Relaxed structures from a DFT study of SiH2Cl2 adsorbed on TiN(111), with a full layer of F in the places of the next N

They can include metastable forms and reference structures, such as a clean host or a free molecule. Learned potentials proposed many of the starting structures, and made any amorphous part.

A slab (Cl2F12H2N36O12SiTi48), relaxed in r2SCAN+rVV10 with the first 48 atoms held:
113
Lattice="10.3475 0 0 -5.1737 8.9612 0 0 0 30" pbc="T T F"
O 1.725 0 5
O 6.898 0 5
O -0.862 1.494 5
O 4.311 1.494 5
O 1.725 2.987 5
O 6.898 2.987 5
O -0.862 4.481 5
O 4.311 4.481 5
O -3.449 5.974 5
O 1.725 5.974 5
O -0.862 7.468 5
O 4.311 7.468 5
Ti 3.449 0 5.95
Ti 8.623 0 5.95
Ti 0.862 1.494 5.95
Ti 6.036 1.494 5.95
Ti -1.725 2.987 5.95
Ti 3.449 2.987 5.95
Ti 0.862 4.481 5.95
Ti 6.036 4.481 5.95
Ti -1.725 5.974 5.95
Ti 3.449 5.974 5.95
Ti -4.311 7.468 5.95
Ti 0.862 7.468 5.95
N 0 0 7.17
N 5.174 0 7.17
N 2.587 1.494 7.17
N 7.761 1.494 7.17
N 0 2.987 7.17
N 5.174 2.987 7.17
N -2.587 4.481 7.17
N 2.587 4.481 7.17
N 0 5.974 7.17
N 5.174 5.974 7.17
N -2.587 7.468 7.17
N 2.587 7.468 7.17
Ti 1.725 0 8.389
Ti 6.898 0 8.389
Ti -0.862 1.494 8.389
Ti 4.311 1.494 8.389
Ti 1.725 2.987 8.389
Ti 6.898 2.987 8.389
Ti -0.862 4.481 8.389
Ti 4.311 4.481 8.389
Ti -3.449 5.974 8.389
Ti 1.725 5.974 8.389
Ti -0.862 7.468 8.389
Ti 4.311 7.468 8.389
N 3.455 0.001 9.625
N 8.625 0.004 9.635
N 0.86 1.499 9.625
N 6.036 1.494 9.617
N -1.718 2.988 9.625
N 3.452 2.992 9.636
N 0.863 4.481 9.618
N 6.034 4.487 9.625
N -1.722 5.979 9.635
N 3.455 5.975 9.626
N -4.311 7.468 9.617
N 0.86 7.473 9.626
Ti 5.183 0.014 10.873
Ti 2.579 1.481 10.867
Ti 7.747 1.507 10.872
Ti 0.008 3.001 10.873
Ti 5.192 2.982 10.871
Ti 2.573 4.494 10.874
Ti 7.753 4.467 10.867
Ti 0.019 5.969 10.873
Ti 5.182 5.989 10.873
Ti -2.6 7.481 10.872
Ti 2.579 7.454 10.868
Ti -5.155 8.956 10.872
N 6.897 2.984 12.03
N 1.724 5.973 12.034
N -3.451 8.959 12.03
N 6.887 0.005 12.096
N -0.856 1.504 12.114
N 4.323 1.486 12.095
N 1.714 2.993 12.095
N -0.852 4.474 12.096
N 4.317 4.49 12.115
N 6.887 5.98 12.094
N -0.856 7.478 12.115
N 4.322 7.46 12.097
Ti 3.384 0.025 13.18
Ti 0.916 1.451 13.181
Ti 6.066 1.544 13.178
Ti 3.437 2.965 13.172
Ti 8.559 3.012 13.18
Ti 6.091 4.437 13.179
Ti 0.892 4.53 13.179
Ti -1.739 5.953 13.172
Ti 3.387 5.996 13.184
Ti 0.913 7.425 13.184
Ti -4.281 7.517 13.178
Ti 3.438 8.943 13.17
F 5.172 0.012 14.347
F 5.186 5.977 14.346
F 10.328 0.01 14.438
F 7.779 1.483 14.439
F 0.002 2.99 14.354
F 5.156 2.999 14.435
F 2.604 4.464 14.433
F -0.023 5.979 14.431
F -2.567 7.458 14.436
F 2.599 1.514 14.482
F -2.575 4.501 14.482
F 2.604 7.495 14.482
H 3.358 8.884 16.86
Cl 3.733 6.055 17.251
Cl 0.787 7.645 17.251
Si 2.777 7.807 17.679
H 2.915 8.062 19.123

A slab (Cl2F12H2N36O12SiTi48), relaxed in r2SCAN+rVV10 with the first 48 atoms held:
113
Lattice="10.3475 0 0 -5.1737 8.9612 0 0 0 30" pbc="T T F"
O 1.725 0 5
O 6.898 0 5
O -0.862 1.494 5
O 4.311 1.494 5
O 1.725 2.987 5
O 6.898 2.987 5
O -0.862 4.481 5
O 4.311 4.481 5
O -3.449 5.974 5
O 1.725 5.974 5
O -0.862 7.468 5
O 4.311 7.468 5
Ti 3.449 0 5.95
Ti 8.623 0 5.95
Ti 0.862 1.494 5.95
Ti 6.036 1.494 5.95
Ti -1.725 2.987 5.95
Ti 3.449 2.987 5.95
Ti 0.862 4.481 5.95
Ti 6.036 4.481 5.95
Ti -1.725 5.974 5.95
Ti 3.449 5.974 5.95
Ti -4.311 7.468 5.95
Ti 0.862 7.468 5.95
N 0 0 7.17
N 5.174 0 7.17
N 2.587 1.494 7.17
N 7.761 1.494 7.17
N 0 2.987 7.17
N 5.174 2.987 7.17
N -2.587 4.481 7.17
N 2.587 4.481 7.17
N 0 5.974 7.17
N 5.174 5.974 7.17
N -2.587 7.468 7.17
N 2.587 7.468 7.17
Ti 1.725 0 8.389
Ti 6.898 0 8.389
Ti -0.862 1.494 8.389
Ti 4.311 1.494 8.389
Ti 1.725 2.987 8.389
Ti 6.898 2.987 8.389
Ti -0.862 4.481 8.389
Ti 4.311 4.481 8.389
Ti -3.449 5.974 8.389
Ti 1.725 5.974 8.389
Ti -0.862 7.468 8.389
Ti 4.311 7.468 8.389
N 3.456 0.001 9.626
N 8.625 0.005 9.635
N 0.861 1.499 9.624
N 6.036 1.494 9.618
N -1.719 2.988 9.625
N 3.452 2.991 9.635
N 0.862 4.481 9.617
N 6.033 4.486 9.624
N -1.722 5.979 9.635
N 3.455 5.976 9.625
N -4.311 7.468 9.617
N 0.86 7.474 9.625
Ti 5.184 0.014 10.873
Ti 2.579 1.481 10.868
Ti 7.746 1.507 10.873
Ti 0.009 3.001 10.873
Ti 5.192 2.982 10.873
Ti 2.572 4.495 10.871
Ti 7.752 4.468 10.865
Ti 0.018 5.97 10.873
Ti 5.183 5.989 10.872
Ti -2.601 7.481 10.873
Ti 2.578 7.455 10.869
Ti -5.154 8.956 10.87
N 6.896 2.985 12.032
N 1.722 5.972 12.031
N -3.45 8.959 12.032
N 6.887 0.006 12.096
N -0.856 1.505 12.113
N 4.323 1.488 12.098
N 1.712 2.992 12.092
N -0.851 4.475 12.096
N 4.318 4.49 12.113
N 6.886 5.981 12.092
N -0.856 7.477 12.116
N 4.322 7.461 12.095
Ti 3.386 0.025 13.182
Ti 0.916 1.452 13.181
Ti 6.067 1.543 13.181
Ti 3.432 2.969 13.171
Ti 8.559 3.014 13.18
Ti 6.092 4.442 13.18
Ti 0.896 4.527 13.177
Ti -1.742 5.953 13.171
Ti 3.386 5.996 13.18
Ti 0.916 7.425 13.183
Ti -4.282 7.517 13.178
Ti 3.438 8.942 13.168
F 5.178 0.004 14.351
F 10.328 0.011 14.436
F 7.789 1.481 14.435
F 0.003 2.991 14.354
F 5.149 3.01 14.424
F 2.606 4.472 14.439
F -0.023 5.975 14.425
F 5.176 5.981 14.354
F -2.568 7.457 14.436
F 2.599 1.515 14.482
F -2.574 4.501 14.484
F 2.61 7.492 14.478
H 8.266 0.039 16.843
Cl 5.934 1.677 17.228
Cl 0.814 7.296 17.262
Si 7.051 0.027 17.676
H 7.35 0.047 19.118

A slab (Cl2F12H2N36O12SiTi48), relaxed in r2SCAN+rVV10 with the first 48 atoms held:
113
Lattice="10.3475 0 0 -5.1737 8.9612 0 0 0 30" pbc="T T F"
O 1.725 0 5
O 6.898 0 5
O -0.862 1.494 5
O 4.311 1.494 5
O 1.725 2.987 5
O 6.898 2.987 5
O -0.862 4.481 5
O 4.311 4.481 5
O -3.449 5.974 5
O 1.725 5.974 5
O -0.862 7.468 5
O 4.311 7.468 5
Ti 3.449 0 5.95
Ti 8.623 0 5.95
Ti 0.862 1.494 5.95
Ti 6.036 1.494 5.95
Ti -1.725 2.987 5.95
Ti 3.449 2.987 5.95
Ti 0.862 4.481 5.95
Ti 6.036 4.481 5.95
Ti -1.725 5.974 5.95
Ti 3.449 5.974 5.95
Ti -4.311 7.468 5.95
Ti 0.862 7.468 5.95
N 0 0 7.17
N 5.174 0 7.17
N 2.587 1.494 7.17
N 7.761 1.494 7.17
N 0 2.987 7.17
N 5.174 2.987 7.17
N -2.587 4.481 7.17
N 2.587 4.481 7.17
N 0 5.974 7.17
N 5.174 5.974 7.17
N -2.587 7.468 7.17
N 2.587 7.468 7.17
Ti 1.725 0 8.389
Ti 6.898 0 8.389
Ti -0.862 1.494 8.389
Ti 4.311 1.494 8.389
Ti 1.725 2.987 8.389
Ti 6.898 2.987 8.389
Ti -0.862 4.481 8.389
Ti 4.311 4.481 8.389
Ti -3.449 5.974 8.389
Ti 1.725 5.974 8.389
Ti -0.862 7.468 8.389
Ti 4.311 7.468 8.389
N 3.455 0.001 9.626
N 8.626 0.004 9.635
N 0.86 1.498 9.624
N 6.036 1.494 9.617
N -1.719 2.989 9.626
N 3.452 2.991 9.635
N 0.863 4.481 9.617
N 6.034 4.486 9.625
N -1.722 5.978 9.635
N 3.456 5.976 9.626
N -4.311 7.468 9.618
N 0.86 7.473 9.624
Ti 5.185 0.013 10.873
Ti 2.577 1.481 10.865
Ti 7.746 1.507 10.87
Ti 0.011 3.001 10.872
Ti 5.192 2.983 10.873
Ti 2.573 4.493 10.872
Ti 7.751 4.469 10.869
Ti 0.019 5.969 10.871
Ti 5.185 5.987 10.873
Ti -2.602 7.48 10.873
Ti 2.578 7.456 10.868
Ti -5.155 8.956 10.873
N 6.896 2.985 12.032
N 1.722 5.972 12.031
N -3.452 8.959 12.032
N 6.886 0.004 12.089
N -0.855 1.502 12.113
N 4.323 1.488 12.097
N 1.712 2.993 12.089
N -0.851 4.475 12.098
N 4.319 4.49 12.116
N 6.887 5.979 12.094
N -0.855 7.477 12.115
N 4.323 7.462 12.1
Ti 3.386 0.024 13.181
Ti 0.92 1.456 13.178
Ti 6.073 1.536 13.176
Ti 3.429 2.966 13.17
Ti 8.56 3.008 13.18
Ti 6.093 4.439 13.184
Ti 0.896 4.526 13.177
Ti -1.741 5.956 13.172
Ti 3.385 5.997 13.179
Ti 0.918 7.428 13.181
Ti -4.275 7.514 13.182
Ti 3.429 8.944 13.171
F 5.178 0.004 14.354
F 10.326 0.021 14.417
F 7.781 1.484 14.442
F 0.004 2.992 14.354
F 5.151 2.986 14.418
F 2.608 4.47 14.442
F -0.015 5.984 14.43
F 5.173 5.976 14.358
F -2.559 7.459 14.438
F 2.601 1.513 14.483
F -2.564 4.499 14.478
F 2.603 7.487 14.485
H 3.546 5.876 16.698
Cl 5.872 4.282 17.277
Cl 5.764 7.621 17.265
Si 4.697 5.916 17.614
H 4.29 5.908 19.029

A slab (Cl2F12H2N36O12SiTi48), relaxed in r2SCAN+rVV10 with the first 48 atoms held:
113
Lattice="10.3475 0 0 -5.1737 8.9612 0 0 0 30" pbc="T T F"
O 1.725 0 5
O 6.898 0 5
O -0.862 1.494 5
O 4.311 1.494 5
O 1.725 2.987 5
O 6.898 2.987 5
O -0.862 4.481 5
O 4.311 4.481 5
O -3.449 5.974 5
O 1.725 5.974 5
O -0.862 7.468 5
O 4.311 7.468 5
Ti 3.449 0 5.95
Ti 8.623 0 5.95
Ti 0.862 1.494 5.95
Ti 6.036 1.494 5.95
Ti -1.725 2.987 5.95
Ti 3.449 2.987 5.95
Ti 0.862 4.481 5.95
Ti 6.036 4.481 5.95
Ti -1.725 5.974 5.95
Ti 3.449 5.974 5.95
Ti -4.311 7.468 5.95
Ti 0.862 7.468 5.95
N 0 0 7.17
N 5.174 0 7.17
N 2.587 1.494 7.17
N 7.761 1.494 7.17
N 0 2.987 7.17
N 5.174 2.987 7.17
N -2.587 4.481 7.17
N 2.587 4.481 7.17
N 0 5.974 7.17
N 5.174 5.974 7.17
N -2.587 7.468 7.17
N 2.587 7.468 7.17
Ti 1.725 0 8.389
Ti 6.898 0 8.389
Ti -0.862 1.494 8.389
Ti 4.311 1.494 8.389
Ti 1.725 2.987 8.389
Ti 6.898 2.987 8.389
Ti -0.862 4.481 8.389
Ti 4.311 4.481 8.389
Ti -3.449 5.974 8.389
Ti 1.725 5.974 8.389
Ti -0.862 7.468 8.389
Ti 4.311 7.468 8.389
N 3.456 0.001 9.625
N 8.625 0.004 9.635
N 0.86 1.499 9.625
N 6.036 1.494 9.617
N -1.719 2.988 9.625
N 3.451 2.992 9.635
N 0.863 4.481 9.617
N 6.034 4.487 9.625
N -1.722 5.979 9.635
N 3.455 5.975 9.625
N -4.311 7.468 9.617
N 0.86 7.474 9.625
Ti 5.182 0.015 10.874
Ti 2.58 1.48 10.866
Ti 7.747 1.507 10.872
Ti 0.008 3.002 10.872
Ti 5.192 2.982 10.871
Ti 2.573 4.494 10.874
Ti 7.753 4.468 10.868
Ti 0.019 5.969 10.872
Ti 5.181 5.989 10.873
Ti -2.6 7.481 10.871
Ti 2.58 7.455 10.868
Ti -5.156 8.956 10.873
N 6.897 2.984 12.032
N 1.723 5.972 12.033
N -3.45 8.96 12.031
N 6.887 0.006 12.096
N -0.857 1.504 12.115
N 4.322 1.486 12.093
N 1.714 2.994 12.095
N -0.852 4.474 12.093
N 4.317 4.49 12.115
N 6.887 5.979 12.094
N -0.857 7.478 12.115
N 4.321 7.461 12.096
Ti 3.386 0.025 13.18
Ti 0.917 1.454 13.179
Ti 6.062 1.543 13.177
Ti 3.438 2.963 13.171
Ti 8.561 3.014 13.18
Ti 6.089 4.438 13.18
Ti 0.887 4.531 13.177
Ti -1.737 5.953 13.172
Ti 3.386 5.999 13.183
Ti 0.915 7.425 13.182
Ti -4.281 7.516 13.173
Ti 3.436 8.941 13.173
F 5.175 0.005 14.355
F 10.336 0.008 14.43
F 7.775 1.49 14.43
F 0.002 2.992 14.355
F 5.155 2.999 14.436
F 2.599 4.461 14.427
F -0.019 5.986 14.436
F 5.183 5.982 14.353
F -2.569 7.458 14.437
F 2.599 1.513 14.482
F -2.576 4.503 14.482
F 2.599 7.491 14.478
H 5.804 7.461 16.744
Cl 8.704 0.164 17.322
Cl 3.529 5.78 17.257
Si 4.643 7.446 17.65
H 5.034 7.418 19.07

A slab (Cl2F12H2N36O12SiTi48), relaxed in rev-vdW-DF2 with the first 48 atoms held:
113
Lattice="10.362 0 0 -5.181 8.9737 0 0 0 30.042" pbc="T T F"
O 1.727 0 5.007
O 6.908 0 5.007
O -0.863 1.496 5.007
O 4.317 1.496 5.007
O 1.727 2.991 5.007
O 6.908 2.991 5.007
O -0.863 4.487 5.007
O 4.317 4.487 5.007
O -3.454 5.982 5.007
O 1.727 5.982 5.007
O -0.863 7.479 5.007
O 4.317 7.479 5.007
Ti 3.454 0 5.958
Ti 8.635 0 5.958
Ti 0.863 1.496 5.958
Ti 6.045 1.496 5.958
Ti -1.727 2.991 5.958
Ti 3.454 2.991 5.958
Ti 0.863 4.487 5.958
Ti 6.045 4.487 5.958
Ti -1.727 5.982 5.958
Ti 3.454 5.982 5.958
Ti -4.317 7.479 5.958
Ti 0.863 7.479 5.958
N 0 0 7.18
N 5.181 0 7.18
N 2.591 1.496 7.18
N 7.772 1.496 7.18
N 0 2.991 7.18
N 5.181 2.991 7.18
N -2.591 4.487 7.18
N 2.591 4.487 7.18
N 0 5.982 7.18
N 5.181 5.982 7.18
N -2.591 7.479 7.18
N 2.591 7.479 7.18
Ti 1.727 0 8.401
Ti 6.908 0 8.401
Ti -0.863 1.496 8.401
Ti 4.317 1.496 8.401
Ti 1.727 2.991 8.401
Ti 6.908 2.991 8.401
Ti -0.863 4.487 8.401
Ti 4.317 4.487 8.401
Ti -3.454 5.982 8.401
Ti 1.727 5.982 8.401
Ti -0.863 7.479 8.401
Ti 4.317 7.479 8.401
N 3.459 0.001 9.639
N 8.637 0.004 9.647
N 0.862 1.501 9.639
N 6.045 1.496 9.633
N -1.722 2.992 9.639
N 3.456 2.995 9.648
N 0.864 4.488 9.633
N 6.043 4.492 9.639
N -1.724 5.987 9.648
N 3.459 5.984 9.639
N -4.317 7.479 9.633
N 0.862 7.483 9.639
Ti 5.188 0.012 10.886
Ti 2.584 1.486 10.88
Ti 7.76 1.507 10.884
Ti 0.007 3.003 10.887
Ti 5.196 2.987 10.884
Ti 2.579 4.498 10.885
Ti 7.766 4.476 10.88
Ti 0.015 5.978 10.885
Ti 5.187 5.995 10.886
Ti -2.602 7.489 10.884
Ti 2.584 7.468 10.881
Ti -5.166 8.97 10.884
N 1.726 -0.001 12.057
N 6.899 0.004 12.109
N -0.858 1.505 12.126
N 4.326 1.491 12.108
N 1.718 2.996 12.109
N 6.908 2.99 12.057
N -0.855 4.482 12.109
N 4.322 4.494 12.127
N 1.726 5.982 12.06
N 6.899 5.987 12.108
N -0.859 7.486 12.127
N 4.326 7.473 12.109
Ti 3.403 0.021 13.196
Ti 0.906 1.462 13.197
Ti 6.067 1.536 13.195
Ti 3.444 2.973 13.192
Ti 8.584 3.012 13.197
Ti 0.887 4.527 13.196
Ti 6.088 4.453 13.196
Ti -1.738 5.965 13.192
Ti 3.404 6 13.198
Ti 0.904 7.444 13.198
Ti -4.294 7.518 13.195
Ti 3.445 8.958 13.188
F 5.18 0.01 14.393
F 0.002 2.994 14.401
F 5.19 5.986 14.393
F 10.348 0.009 14.469
F 2.598 1.51 14.503
F 7.786 1.488 14.469
F 5.169 3.001 14.467
F -2.582 4.501 14.503
F 2.604 4.477 14.464
F -0.016 5.989 14.464
F -2.576 7.473 14.467
F 2.602 7.498 14.499
H 3.402 8.938 16.879
Cl 3.755 6.111 17.404
Cl 0.812 7.747 17.396
Si 2.827 7.909 17.776
H 3.003 8.231 19.211

A slab (Cl2F12H2N36O12SiTi48), relaxed in vdW-DF2 with the first 48 atoms held:
113
Lattice="10.6041 0 0 -5.3021 9.1834 0 0 0 30.744" pbc="T T F"
O 1.768 0 5.124
O 7.069 0 5.124
O -0.883 1.531 5.124
O 4.418 1.531 5.124
O 1.768 3.061 5.124
O 7.069 3.061 5.124
O -0.883 4.592 5.124
O 4.418 4.592 5.124
O -3.535 6.122 5.124
O 1.768 6.122 5.124
O -0.883 7.653 5.124
O 4.418 7.653 5.124
Ti 3.534 0 6.098
Ti 8.837 0 6.098
Ti 0.883 1.531 6.098
Ti 6.186 1.531 6.098
Ti -1.768 3.061 6.098
Ti 3.534 3.061 6.098
Ti 0.883 4.592 6.098
Ti 6.186 4.592 6.098
Ti -1.768 6.122 6.098
Ti 3.534 6.122 6.098
Ti -4.418 7.653 6.098
Ti 0.883 7.653 6.098
N 0 0 7.348
N 5.302 0 7.348
N 2.651 1.531 7.348
N 7.953 1.531 7.348
N 0 3.061 7.348
N 5.302 3.061 7.348
N -2.651 4.592 7.348
N 2.651 4.592 7.348
N 0 6.122 7.348
N 5.302 6.122 7.348
N -2.651 7.653 7.348
N 2.651 7.653 7.348
Ti 1.768 0 8.597
Ti 7.069 0 8.597
Ti -0.883 1.531 8.597
Ti 4.418 1.531 8.597
Ti 1.768 3.061 8.597
Ti 7.069 3.061 8.597
Ti -0.883 4.592 8.597
Ti 4.418 4.592 8.597
Ti -3.535 6.122 8.597
Ti 1.768 6.122 8.597
Ti -0.883 7.653 8.597
Ti 4.418 7.653 8.597
N 3.539 0.001 9.861
N 8.838 0.003 9.867
N 0.883 1.535 9.861
N 6.186 1.532 9.856
N -1.763 3.062 9.861
N 3.536 3.065 9.868
N 0.884 4.592 9.856
N 6.185 4.596 9.861
N -1.765 6.126 9.868
N 3.538 6.123 9.861
N -4.418 7.653 9.856
N 0.883 7.657 9.861
Ti 5.308 0.01 11.138
Ti 2.646 1.522 11.133
Ti 7.943 1.541 11.136
Ti 0.005 3.071 11.141
Ti 5.315 3.058 11.138
Ti 2.641 4.602 11.137
Ti 7.948 4.583 11.133
Ti 0.013 6.119 11.137
Ti 5.307 6.133 11.138
Ti 2.646 7.644 11.136
Ti -2.66 7.663 11.138
Ti -5.289 9.18 11.136
N 7.063 0.003 12.391
N -0.88 1.538 12.404
N 4.425 1.528 12.39
N 1.761 3.065 12.392
N 7.069 3.06 12.356
N -0.878 4.588 12.391
N 4.422 4.596 12.405
N 1.767 6.121 12.359
N 7.063 6.127 12.39
N 4.424 7.649 12.391
N -0.882 7.659 12.405
N -3.536 9.182 12.356
Ti 3.497 0.018 13.499
Ti 0.916 1.506 13.5
Ti 6.202 1.559 13.498
Ti 3.526 3.046 13.497
Ti 8.799 3.078 13.5
Ti 0.9 4.62 13.5
Ti 6.22 4.568 13.499
Ti -1.776 6.106 13.497
Ti 3.5 6.134 13.501
Ti 0.911 7.628 13.5
Ti -4.404 7.682 13.498
Ti 3.529 9.173 13.49
F 5.299 0.01 14.717
F 0 3.062 14.725
F 5.312 6.124 14.717
F 10.593 0.007 14.777
F 2.656 1.541 14.804
F 7.964 1.525 14.776
F 5.294 3.069 14.772
F -2.645 4.601 14.804
F 2.66 4.584 14.77
F -0.012 6.126 14.77
F -2.641 7.65 14.771
F 2.659 7.67 14.795
H 3.401 9.109 17.179
Cl 3.812 6.28 17.697
Cl 0.812 7.891 17.686
Si 2.845 8.08 18.07
H 3.015 8.404 19.492
